Calculated properties

tetragonal Zr4MgN5 (I4/m, #87) by PET-OMat-S (machine-learned potential) -> lowest optical phonon at the zone centre (negative if imaginary) 170.5 cm⁻¹
tetragonal PbCu7 (I4/mmm, #139) by DFT-PBEsol -> lowest optical phonon at the zone centre (negative if imaginary) 53.24 cm⁻¹
tetragonal Ga2NiRh2MnTi2 (P-4m2, #115) by PET-OMat-S (machine-learned potential) -> lowest optical phonon at the zone centre (negative if imaginary) 122.4 cm⁻¹
CdMg5SSe5 (P3m1) by DFT-r2SCAN -> lowest optical phonon at the zone centre (negative if imaginary) 30.22 cm⁻¹
rhombohedral Hf5C3P2 (R-3m, #166) by PET-OMAD-S (machine-learned potential) -> lowest optical phonon at the zone centre (negative if imaginary) 74.20 cm⁻¹
monoclinic Hg6S5Te (C2, #5) by Stillinger-Weber (force field) -> lowest optical phonon at the zone centre (negative if imaginary) 56.56 cm⁻¹
orthorhombic Ga2SbB2As5 (Imm2, #44) by MACE-MPA-0 (machine-learned potential) -> lowest optical phonon at the zone centre (negative if imaginary) 36.01 cm⁻¹
tetragonal CHN, pressure: 1 GPa by DFT (LDA) -> lowest optical phonon at the zone centre (negative if imaginary) 291.0 cm⁻¹
orthorhombic Bi2Ba2S7 (Imma, #74) by MACE-MPA-0 (machine-learned potential) -> lowest optical phonon at the zone centre (negative if imaginary) -186.9 cm⁻¹
cubic Co2TaMg (Fm-3m, #225) by PET-OMat-S (machine-learned potential) -> lowest optical phonon at the zone centre (negative if imaginary) 182.9 cm⁻¹
MnFeCo2Ni4 (Pmm2) by PET-OMat-S (machine-learned potential) -> lowest optical phonon at the zone centre (negative if imaginary) 152.6 cm⁻¹
tetragonal MgNa2H4 (I4/mmm, #139) by PET-OMat-S (machine-learned potential) -> lowest optical phonon at the zone centre (negative if imaginary) 93.64 cm⁻¹
tetragonal In2Ni3PtZr2 (P-4m2, #115) by SevenNet-0 (machine-learned potential) (remark: doubtful: it relaxed to a cell whose proportions differ from the given one's by over 8%) -> lowest optical phonon at the zone centre (negative if imaginary) -44.04 cm⁻¹
AuPbAs (P213) by DFT-PBEsol -> lowest optical phonon at the zone centre (negative if imaginary) 35.46 cm⁻¹
MgSc2Fe (P4/mmm) by MACE-MPA-0 (machine-learned potential) -> lowest optical phonon at the zone centre (negative if imaginary) 114.8 cm⁻¹
hexagonal CoHf6S2 (P-62m, #189) by PET-OMat-S (machine-learned potential) -> lowest optical phonon at the zone centre (negative if imaginary) 68.00 cm⁻¹
Co8Ge (I4/mmm) by PET-OMat-S (machine-learned potential) -> lowest optical phonon at the zone centre (negative if imaginary) 143.2 cm⁻¹
monoclinic Mg2Cd3STe4 (Cm, #8) by PET-OMAD-S (machine-learned potential) -> lowest optical phonon at the zone centre (negative if imaginary) 32.80 cm⁻¹
trigonal BiMgTlI6 (P312, #149) by DFT-r2SCAN -> lowest optical phonon at the zone centre (negative if imaginary) 20.36 cm⁻¹
cubic VTa3C4 (Pm-3m, #221) by PET-MAD-S 1.6 (machine-learned potential) -> lowest optical phonon at the zone centre (negative if imaginary) -26.66 cm⁻¹
monoclinic In4Al2Ba3 (C2/m, #12) by PET-OMAD-S (machine-learned potential) -> lowest optical phonon at the zone centre (negative if imaginary) 30.00 cm⁻¹
rhombohedral Bi2Cu3K2Rb (R-3m, #166) by PET-MAD-S 1.6 (machine-learned potential) -> lowest optical phonon at the zone centre (negative if imaginary) -51.26 cm⁻¹
orthorhombic Ge4SSeTe2 (Cmmm, #65) by PET-OMAD-S (machine-learned potential) -> lowest optical phonon at the zone centre (negative if imaginary) -130.5 cm⁻¹
Mo3Ag4Cu (P2/m) by SevenNet-0 (machine-learned potential) -> lowest optical phonon at the zone centre (negative if imaginary) -29.12 cm⁻¹
FeIr4Si2 (R-3m) by PET-OMat-S (machine-learned potential) -> lowest optical phonon at the zone centre (negative if imaginary) 108.1 cm⁻¹
Mg2InVO6 (R3) by SevenNet-l3i5 (machine-learned potential) -> lowest optical phonon at the zone centre (negative if imaginary) 128.7 cm⁻¹
monoclinic MnHf2Se4 (C2/m, #12) by SevenNet-l3i5 (machine-learned potential) -> lowest optical phonon at the zone centre (negative if imaginary) 54.53 cm⁻¹
hexagonal Lu (P6_3/mmc, #194), +1.5% [11-20] uniaxial strain, lateral dimensions fixed by SevenNet-l3i5 (machine-learned potential) -> lowest optical phonon at the zone centre (negative if imaginary) 57.62 cm⁻¹
tetragonal Zn3AuCa (I4mm, #107) by DFT-PBEsol -> lowest optical phonon at the zone centre (negative if imaginary) 73.01 cm⁻¹
Na5AuCl4 (C2/m) by PET-OMAD-S+D3(BJ) (machine-learned potential) -> lowest optical phonon at the zone centre (negative if imaginary) 48.28 cm⁻¹
monoclinic ZnHg5S4TeSe (Pm, #6) by PET-MAD-S 1.6 (machine-learned potential) -> lowest optical phonon at the zone centre (negative if imaginary) 19.91 cm⁻¹
triclinic C10H24Cu2N4O8 (P-1, #2) by rVV10 (remark: not the ground state) -> lowest optical phonon at the zone centre (negative if imaginary) 57.26 cm⁻¹